Simulation summary

Crystal  Case  Method  Remark  Result
the gas-phase protolysis TaCp(CO)4 + HCl → TaCl(CO)4 + CpH  -  transition-state theory with Eckart tunneling on ωB97M-V//ωB97X-D3(BJ)  this method missed its lab check on rates  log10 of the high-pressure-limit rate constant (cm³ molecule⁻¹ s⁻¹) at 100 °C -35.7; log10 of the high-pressure-limit rate constant (cm³ molecule⁻¹ s⁻¹) at 200 °C -31.0; log10 of the high-pressure-limit rate constant (cm³ molecule⁻¹ s⁻¹) at 300 °C -27.9; log10 of the high-pressure-limit rate constant (cm³ molecule⁻¹ s⁻¹) at 400 °C -25.7
gas-phase ligand exchange Ru(acac)2(CO)2 + AlH3 → RuH(acac)(CO)2 + AlH2(acac)  acac: acetylacetonate  transition-state theory with Eckart tunneling on r2SCAN-D4//ωB97X-D3(BJ) (ωB97X-V for some structures)  not checked against measurements; one step's saddle wasn't found in DFT; overstated, as the saddle lies below the reactants  log10 of the high-pressure-limit rate constant (cm³ molecule⁻¹ s⁻¹) at 100 °C -9.4; log10 of the high-pressure-limit rate constant (cm³ molecule⁻¹ s⁻¹) at 200 °C -9.7; log10 of the high-pressure-limit rate constant (cm³ molecule⁻¹ s⁻¹) at 300 °C -10.1; log10 of the high-pressure-limit rate constant (cm³ molecule⁻¹ s⁻¹) at 400 °C -10.6
protolytic elimination of C₂H₆ from Al(C₂H₅)₂Cl + HCl to form Al(C₂H₅)Cl₂ in the gas phase  -  transition-state theory with Eckart tunneling on PBE0-D3(BJ)//ωB97X-D3(BJ)  the same calculation in ωB97M-V missed its lab check on rates  log10 of the high-pressure-limit rate constant (cm³ molecule⁻¹ s⁻¹) at 100 °C -12.1; log10 of the high-pressure-limit rate constant (cm³ molecule⁻¹ s⁻¹) at 200 °C -12.3; log10 of the high-pressure-limit rate constant (cm³ molecule⁻¹ s⁻¹) at 300 °C -12.4; log10 of the high-pressure-limit rate constant (cm³ molecule⁻¹ s⁻¹) at 400 °C -12.5
gas-phase reaction Hf(MeCp)2(CH3)2 + SiH(NH2)3 → HfH(MeCp)2(CH3) + Si(CH3)(NH2)3  second reactant: a molecular model of a hydride on nitride; surface modeled: silicon nitride  transition-state theory with Eckart tunneling on r2SCAN-D4//ωB97X-D3(BJ)  not checked against measurements  log10 of the high-pressure-limit rate constant (cm³ molecule⁻¹ s⁻¹) at 100 °C -27.7; log10 of the high-pressure-limit rate constant (cm³ molecule⁻¹ s⁻¹) at 200 °C -25.6; log10 of the high-pressure-limit rate constant (cm³ molecule⁻¹ s⁻¹) at 300 °C -24.2; log10 of the high-pressure-limit rate constant (cm³ molecule⁻¹ s⁻¹) at 400 °C -23.2
the gas-phase protolysis W(CH3O)Cl5 + CH3OH → W(CH3O)2Cl4 + HCl  -  transition-state theory with Eckart tunneling on PW6B95-D3(BJ)//ωB97X-D3(BJ) (ωB97X-V for some structures)  the same calculation in ωB97M-V missed its lab check on rates; part of the path wasn't followed, so the barrier may be higher  log10 of the high-pressure-limit rate constant (cm³ molecule⁻¹ s⁻¹) at 100 °C -24.6; log10 of the high-pressure-limit rate constant (cm³ molecule⁻¹ s⁻¹) at 200 °C -22.6; log10 of the high-pressure-limit rate constant (cm³ molecule⁻¹ s⁻¹) at 300 °C -21.3; log10 of the high-pressure-limit rate constant (cm³ molecule⁻¹ s⁻¹) at 400 °C -20.3
gas-phase abstraction pathway from GeH₄ + NH₂ to GeH₃ + NH₃  -  transition-state theory with Eckart tunneling on PW6B95-D3(BJ)//ωB97X-D3(BJ)  -  log10 of the high-pressure-limit rate constant (cm³ molecule⁻¹ s⁻¹) at 100 °C -12.0; log10 of the high-pressure-limit rate constant (cm³ molecule⁻¹ s⁻¹) at 200 °C -11.8; log10 of the high-pressure-limit rate constant (cm³ molecule⁻¹ s⁻¹) at 300 °C -11.6; log10 of the high-pressure-limit rate constant (cm³ molecule⁻¹ s⁻¹) at 400 °C -11.4
the gas-phase protolysis MoCp2Cl2 + HI → MoCpCl2I + CpH  -  transition-state theory with Eckart tunneling on PW6B95-D3(BJ)//ωB97X-D3(BJ)  the same calculation in ωB97M-V missed its lab check on rates; needs a change of spin, so may be far slower  base-10 logarithm of the bimolecular rate constant in cm³ molecule⁻¹ s⁻¹ for the triplet path at 100 °C in the high-pressure limit -32.5; base-10 logarithm of the bimolecular rate constant in cm³ molecule⁻¹ s⁻¹ for the triplet path at 200 °C in the high-pressure limit -28.4; base-10 logarithm of the bimolecular rate constant in cm³ molecule⁻¹ s⁻¹ for the triplet path at 300 °C in the high-pressure limit -25.8; base-10 logarithm of the bimolecular rate constant in cm³ molecule⁻¹ s⁻¹ for the triplet path at 400 °C in the high-pressure limit -23.9
protolytic elimination of HBr from Ti(NH₂)₂Br₂ + NH₃ to form Ti(NH₂)₃Br in the gas phase  -  transition-state theory with Eckart tunneling on CCSD(T)//ωB97X-D3(BJ)  the same calculation in ωB97M-V missed its lab check on rates; its basis overbinds saddles with such heavy atoms, so the barrier is probably too low  log10 of the high-pressure-limit rate constant (cm³ molecule⁻¹ s⁻¹) at 100 °C -21.9; log10 of the high-pressure-limit rate constant (cm³ molecule⁻¹ s⁻¹) at 200 °C -20.1; log10 of the high-pressure-limit rate constant (cm³ molecule⁻¹ s⁻¹) at 300 °C -18.9; log10 of the high-pressure-limit rate constant (cm³ molecule⁻¹ s⁻¹) at 400 °C -18.0
gas-phase silylation Ir(acac)(COD) + SiH₂Cl₂ → Ir(SiHCl₂)(COD) + Hacac  Hacac: acetylacetone (enol), acac: acetylacetonate, cod: 1,5-cyclooctadiene  transition-state theory with Eckart tunneling on PBE0-D3(BJ)//ωB97X-D3(BJ)  not checked against measurements  log10 of the high-pressure-limit rate constant (cm³ molecule⁻¹ s⁻¹) at 100 °C -20.2; log10 of the high-pressure-limit rate constant (cm³ molecule⁻¹ s⁻¹) at 200 °C -18.1; log10 of the high-pressure-limit rate constant (cm³ molecule⁻¹ s⁻¹) at 300 °C -17.4; log10 of the high-pressure-limit rate constant (cm³ molecule⁻¹ s⁻¹) at 400 °C -17.0
the gas-phase ligand exchange SiHCl3 + Ga(CH3)3 → SiCl3CH3 + GaH(CH3)2  -  transition-state theory with Eckart tunneling on PW6B95-D3(BJ)//ωB97X-D3(BJ)  not checked against measurements  log10 of the high-pressure-limit rate constant (cm³ molecule⁻¹ s⁻¹) at 100 °C -28.1; log10 of the high-pressure-limit rate constant (cm³ molecule⁻¹ s⁻¹) at 200 °C -25.4; log10 of the high-pressure-limit rate constant (cm³ molecule⁻¹ s⁻¹) at 300 °C -23.6; log10 of the high-pressure-limit rate constant (cm³ molecule⁻¹ s⁻¹) at 400 °C -22.3
gas-phase ligand-exchange reaction SnH(CH₃)₃ + AlH₃ → SnH₂(CH₃)₂ + AlH₂(CH₃)  -  transition-state theory with Eckart tunneling on PW6B95-D3(BJ)//ωB97X-D3(BJ)  not checked against measurements  log10 of the high-pressure-limit rate constant (cm³ molecule⁻¹ s⁻¹) at 100 °C -16.5; log10 of the high-pressure-limit rate constant (cm³ molecule⁻¹ s⁻¹) at 200 °C -15.9; log10 of the high-pressure-limit rate constant (cm³ molecule⁻¹ s⁻¹) at 300 °C -15.5; log10 of the high-pressure-limit rate constant (cm³ molecule⁻¹ s⁻¹) at 400 °C -15.2
gas-phase activation of HF by Rh(Me-amd)(CO)₂ to give the oxidative addition product RhH(Me-amd)F(CO)₂  Me-amd: N,N'-dimethylacetamidinate  transition-state theory with Eckart tunneling on PBE0-D3(BJ)//ωB97X-D3(BJ)  the same calculation in ωB97M-V missed its lab check on rates; may be far slower at low pressure  log10 of the high-pressure-limit rate constant (cm³ molecule⁻¹ s⁻¹) at 100 °C -36.1; log10 of the high-pressure-limit rate constant (cm³ molecule⁻¹ s⁻¹) at 200 °C -31.3; log10 of the high-pressure-limit rate constant (cm³ molecule⁻¹ s⁻¹) at 300 °C -28.0; log10 of the high-pressure-limit rate constant (cm³ molecule⁻¹ s⁻¹) at 400 °C -25.8
gas-phase ligand-exchange reaction SiH₂ICH₂CH₃ + Zn(C₂H₅)₂ → SiH₂(CH₂CH₃)₂ + Zn(C₂H₅)I  -  transition-state theory with Eckart tunneling on PW6B95-D3(BJ)//ωB97X-D3(BJ)  not checked against measurements  log10 of the high-pressure-limit rate constant (cm³ molecule⁻¹ s⁻¹) at 100 °C -26.4; log10 of the high-pressure-limit rate constant (cm³ molecule⁻¹ s⁻¹) at 200 °C -24.2; log10 of the high-pressure-limit rate constant (cm³ molecule⁻¹ s⁻¹) at 300 °C -22.8; log10 of the high-pressure-limit rate constant (cm³ molecule⁻¹ s⁻¹) at 400 °C -21.8
gas-phase silylation Mo(CH2CHCH2)Cp(CO)2 + Si2Cl6 → Mo(SiCl3)Cp(CO)2 + SiCl3CH2CHCH2  -  transition-state theory with Eckart tunneling on r2SCAN-D4//ωB97X-D3(BJ)  not checked against measurements  log10 of the high-pressure-limit rate constant (cm³ molecule⁻¹ s⁻¹) at 100 °C -43.2; log10 of the high-pressure-limit rate constant (cm³ molecule⁻¹ s⁻¹) at 200 °C -37.5; log10 of the high-pressure-limit rate constant (cm³ molecule⁻¹ s⁻¹) at 300 °C -33.8; log10 of the high-pressure-limit rate constant (cm³ molecule⁻¹ s⁻¹) at 400 °C -31.2
vapor-phase reaction CpMo(CO)2(allyl) + GeH₄ ⟶ CpMo(CO)2H + GeH₃CH₂CHCH₂  -  transition-state theory with Eckart tunneling on r2SCAN-D4//ωB97X-D3(BJ)  not checked against measurements  log10 of the high-pressure-limit rate constant (cm³ molecule⁻¹ s⁻¹) at 100 °C -37.3; log10 of the high-pressure-limit rate constant (cm³ molecule⁻¹ s⁻¹) at 200 °C -32.2; log10 of the high-pressure-limit rate constant (cm³ molecule⁻¹ s⁻¹) at 300 °C -28.9; log10 of the high-pressure-limit rate constant (cm³ molecule⁻¹ s⁻¹) at 400 °C -26.6
gas-phase reaction MoH2Cp2 + Si(NH2)(OSiH3)3 → MoH(NH2)Cp2 + SiH(OSiH3)3  second reactant: a molecular model of an amino group on oxide; surface modeled: silicon oxynitride  transition-state theory with Eckart tunneling on r2SCAN-D4//ωB97X-D3(BJ)  not checked against measurements; part of the path wasn't followed, so the barrier may be higher  log10 of the high-pressure-limit rate constant (cm³ molecule⁻¹ s⁻¹) at 100 °C -43.0; log10 of the high-pressure-limit rate constant (cm³ molecule⁻¹ s⁻¹) at 200 °C -37.8; log10 of the high-pressure-limit rate constant (cm³ molecule⁻¹ s⁻¹) at 300 °C -34.3; log10 of the high-pressure-limit rate constant (cm³ molecule⁻¹ s⁻¹) at 400 °C -31.9
protolytic elimination of HBr from TiBr₄ + PH₃ to form Ti(PH₂)Br₃ in the gas phase  -  transition-state theory with Eckart tunneling on PBE0-D3(BJ)//ωB97X-D3(BJ)  the same calculation in ωB97M-V missed its lab check on rates  log10 of the high-pressure-limit rate constant (cm³ molecule⁻¹ s⁻¹) at 100 °C -31.1; log10 of the high-pressure-limit rate constant (cm³ molecule⁻¹ s⁻¹) at 200 °C -27.2; log10 of the high-pressure-limit rate constant (cm³ molecule⁻¹ s⁻¹) at 300 °C -24.6; log10 of the high-pressure-limit rate constant (cm³ molecule⁻¹ s⁻¹) at 400 °C -22.7
the gas-phase protolysis Hf(OH)2I2 + H2O → Hf(OH)3I + HI  -  transition-state theory with Eckart tunneling on PBE0-D3(BJ)//ωB97X-D3(BJ)  the same calculation in ωB97M-V missed its lab check on rates  log10 of the high-pressure-limit rate constant (cm³ molecule⁻¹ s⁻¹) at 100 °C -16.7; log10 of the high-pressure-limit rate constant (cm³ molecule⁻¹ s⁻¹) at 200 °C -15.9; log10 of the high-pressure-limit rate constant (cm³ molecule⁻¹ s⁻¹) at 300 °C -15.4; log10 of the high-pressure-limit rate constant (cm³ molecule⁻¹ s⁻¹) at 400 °C -15.0
protolytic elimination of CH₃OH from Si(OCH₃)₄ + PH₃ to form CH₃OSi(OCH₃)(PH₂)OCH₃ in the gas phase  -  transition-state theory with Eckart tunneling on PW6B95-D3(BJ)//ωB97X-D3(BJ)  the same calculation in ωB97M-V missed its lab check on rates  log10 of the high-pressure-limit rate constant (cm³ molecule⁻¹ s⁻¹) at 100 °C -43.0; log10 of the high-pressure-limit rate constant (cm³ molecule⁻¹ s⁻¹) at 200 °C -36.7; log10 of the high-pressure-limit rate constant (cm³ molecule⁻¹ s⁻¹) at 300 °C -32.6; log10 of the high-pressure-limit rate constant (cm³ molecule⁻¹ s⁻¹) at 400 °C -29.6
gas-phase ligand-exchange reaction Ga(CH₃)₃ + GeH₄ → GaH(CH₃)₂ + GeH₃CH₃  -  transition-state theory with Eckart tunneling on ωB97M-V//ωB97X-D3(BJ)  not checked against measurements  log10 of the high-pressure-limit rate constant (cm³ molecule⁻¹ s⁻¹) at 100 °C -33.4; log10 of the high-pressure-limit rate constant (cm³ molecule⁻¹ s⁻¹) at 200 °C -29.2; log10 of the high-pressure-limit rate constant (cm³ molecule⁻¹ s⁻¹) at 300 °C -26.5; log10 of the high-pressure-limit rate constant (cm³ molecule⁻¹ s⁻¹) at 400 °C -24.5
protolytic elimination of CH₃OH from Ta(CH₃O)₄(OH) + H₂O to form Ta(CH₃O)₃(OH)₂ in the gas phase  -  transition-state theory with Eckart tunneling on r2SCAN-D4//ωB97X-D3(BJ)  the same calculation in ωB97M-V missed its lab check on rates; overstated, as the saddle lies below the reactants  log10 of the high-pressure-limit rate constant (cm³ molecule⁻¹ s⁻¹) at 100 °C -11.4; log10 of the high-pressure-limit rate constant (cm³ molecule⁻¹ s⁻¹) at 200 °C -11.9; log10 of the high-pressure-limit rate constant (cm³ molecule⁻¹ s⁻¹) at 300 °C -12.2; log10 of the high-pressure-limit rate constant (cm³ molecule⁻¹ s⁻¹) at 400 °C -12.3
the gas-phase abstraction IrCl(CO)3 + CH3 → Ir(CO)3 + CH3Cl  -  transition-state theory with Eckart tunneling on ωB97M-V//ωB97X-D3(BJ)  not checked against measurements; strong spin-orbit coupling is left out  log10 of the high-pressure-limit rate constant (cm³ molecule⁻¹ s⁻¹) at 100 °C -23.7; log10 of the high-pressure-limit rate constant (cm³ molecule⁻¹ s⁻¹) at 200 °C -21.3; log10 of the high-pressure-limit rate constant (cm³ molecule⁻¹ s⁻¹) at 300 °C -19.7; log10 of the high-pressure-limit rate constant (cm³ molecule⁻¹ s⁻¹) at 400 °C -18.6
gas-phase reaction between SiH(CH₃)₃ and SiCl₂ yielding the insertion product CH₃Si(CH₃)₂SiHCl₂  -  transition-state theory with Eckart tunneling on ωB97M-V//ωB97X-D3(BJ)  this method missed its lab check on rates; may be far slower at low pressure  log10 of the high-pressure-limit rate constant (cm³ molecule⁻¹ s⁻¹) at 100 °C -22.7; log10 of the high-pressure-limit rate constant (cm³ molecule⁻¹ s⁻¹) at 200 °C -21.0; log10 of the high-pressure-limit rate constant (cm³ molecule⁻¹ s⁻¹) at 300 °C -19.9; log10 of the high-pressure-limit rate constant (cm³ molecule⁻¹ s⁻¹) at 400 °C -19.0
gas-phase abstraction Ir(cod)Cp + OH → Ir(cyclo[CH2CH2CHCHCH2CHCHCH])Cp + H2O  cod: 1,5-cyclooctadiene  transition-state theory with Eckart tunneling on ωB97M-V//ωB97X-D3(BJ)  not checked against measurements; overstated, as the saddle lies below the reactants  log10 of the high-pressure-limit rate constant (cm³ molecule⁻¹ s⁻¹) at 100 °C -11.2; log10 of the high-pressure-limit rate constant (cm³ molecule⁻¹ s⁻¹) at 200 °C -11.6; log10 of the high-pressure-limit rate constant (cm³ molecule⁻¹ s⁻¹) at 300 °C -11.9; log10 of the high-pressure-limit rate constant (cm³ molecule⁻¹ s⁻¹) at 400 °C -12.1
gas-phase ligand-exchange reaction TaF₅ + BBr₃ → TaBrF₄ + BBr₂F  -  transition-state theory with Eckart tunneling on CCSD(T)//ωB97X-D3(BJ)  not checked against measurements; part of the path wasn't followed, so the barrier may be higher; overstated, as the saddle lies below the reactants; its basis overbinds saddles with such heavy atoms, so the barrier is probably too low  log10 of the high-pressure-limit rate constant (cm³ molecule⁻¹ s⁻¹) at 100 °C -13.6; log10 of the high-pressure-limit rate constant (cm³ molecule⁻¹ s⁻¹) at 200 °C -13.8; log10 of the high-pressure-limit rate constant (cm³ molecule⁻¹ s⁻¹) at 300 °C -14.0; log10 of the high-pressure-limit rate constant (cm³ molecule⁻¹ s⁻¹) at 400 °C -14.1
protolytic elimination of CH₃OH from Hf(CH₃O)₄ + PH₃ to form Hf(CH₃O)₃(PH₂) in the gas phase  -  transition-state theory with Eckart tunneling on PW6B95-D3(BJ)//ωB97X-D3(BJ)  the same calculation in ωB97M-V missed its lab check on rates  log10 of the high-pressure-limit rate constant (cm³ molecule⁻¹ s⁻¹) at 100 °C -28.2; log10 of the high-pressure-limit rate constant (cm³ molecule⁻¹ s⁻¹) at 200 °C -24.9; log10 of the high-pressure-limit rate constant (cm³ molecule⁻¹ s⁻¹) at 300 °C -22.7; log10 of the high-pressure-limit rate constant (cm³ molecule⁻¹ s⁻¹) at 400 °C -21.1
the gas-phase protolysis SiH3N(CH3)2 + (CH3)2NNH2 → SiH3NHN(CH3)2 + HN(CH3)2  -  transition-state theory with Eckart tunneling on CCSD(T)//ωB97X-D3(BJ)  the same calculation in ωB97M-V missed its lab check on rates  log10 of the high-pressure-limit rate constant (cm³ molecule⁻¹ s⁻¹) at 100 °C -28.9; log10 of the high-pressure-limit rate constant (cm³ molecule⁻¹ s⁻¹) at 200 °C -26.3; log10 of the high-pressure-limit rate constant (cm³ molecule⁻¹ s⁻¹) at 300 °C -24.5; log10 of the high-pressure-limit rate constant (cm³ molecule⁻¹ s⁻¹) at 400 °C -23.2
protolytic elimination of HF from ReF₆ + HI to form ReF₅I in the gas phase  -  transition-state theory with Eckart tunneling on PBE0-D3(BJ)//ωB97X-D3(BJ)  the same calculation in ωB97M-V missed its lab check on rates; strong spin-orbit coupling is left out  log10 of the high-pressure-limit rate constant (cm³ molecule⁻¹ s⁻¹) at 100 °C -28.0; log10 of the high-pressure-limit rate constant (cm³ molecule⁻¹ s⁻¹) at 200 °C -24.9; log10 of the high-pressure-limit rate constant (cm³ molecule⁻¹ s⁻¹) at 300 °C -22.8; log10 of the high-pressure-limit rate constant (cm³ molecule⁻¹ s⁻¹) at 400 °C -21.4
gas-phase ligand exchange NbH3Cp2 + AlCl3 → NbH2Cp2Cl + AlHCl2  -  transition-state theory with Eckart tunneling on PBE0-D3(BJ)//ωB97X-D3(BJ)  not checked against measurements; overstated, as the saddle lies below the reactants; the pair may be trapped as a complex  log10 of the high-pressure-limit rate constant (cm³ molecule⁻¹ s⁻¹) at 100 °C -18.3; log10 of the high-pressure-limit rate constant (cm³ molecule⁻¹ s⁻¹) at 200 °C -16.3; log10 of the high-pressure-limit rate constant (cm³ molecule⁻¹ s⁻¹) at 300 °C -15.1; log10 of the high-pressure-limit rate constant (cm³ molecule⁻¹ s⁻¹) at 400 °C -14.7
gas-phase ligand-exchange reaction B(CH₂CH₃)(CH₃)₂ + Zn(C₂H₅)₂ → B(CH₂CH₃)₂(CH₃) + Zn(C₂H₅)(CH₃)  -  transition-state theory with Eckart tunneling on ωB97M-V//ωB97X-D3(BJ)  not checked against measurements  log10 of the high-pressure-limit rate constant (cm³ molecule⁻¹ s⁻¹) at 100 °C -19.3; log10 of the high-pressure-limit rate constant (cm³ molecule⁻¹ s⁻¹) at 200 °C -18.7; log10 of the high-pressure-limit rate constant (cm³ molecule⁻¹ s⁻¹) at 300 °C -18.3; log10 of the high-pressure-limit rate constant (cm³ molecule⁻¹ s⁻¹) at 400 °C -18.0
gas-phase abstraction pathway from HfI₄ + SiCl₃ to HfI₃ + SiCl₃I  -  transition-state theory with Eckart tunneling on PBE0-D3(BJ)//ωB97X-D3(BJ)  not checked against measurements; part of the path wasn't followed, so the barrier may be higher; strong spin-orbit coupling is left out  log10 of the high-pressure-limit rate constant (cm³ molecule⁻¹ s⁻¹) at 100 °C -16.5; log10 of the high-pressure-limit rate constant (cm³ molecule⁻¹ s⁻¹) at 200 °C -15.6; log10 of the high-pressure-limit rate constant (cm³ molecule⁻¹ s⁻¹) at 300 °C -15.4; log10 of the high-pressure-limit rate constant (cm³ molecule⁻¹ s⁻¹) at 400 °C -15.2
the gas-phase abstraction GeCl4 + GeH3 → GeCl3 + GeH3Cl  -  transition-state theory with Eckart tunneling on PW6B95-D3(BJ)//ωB97X-D3(BJ)  -  log10 of the high-pressure-limit rate constant (cm³ molecule⁻¹ s⁻¹) at 100 °C -14.4; log10 of the high-pressure-limit rate constant (cm³ molecule⁻¹ s⁻¹) at 200 °C -14.0; log10 of the high-pressure-limit rate constant (cm³ molecule⁻¹ s⁻¹) at 300 °C -13.7; log10 of the high-pressure-limit rate constant (cm³ molecule⁻¹ s⁻¹) at 400 °C -13.5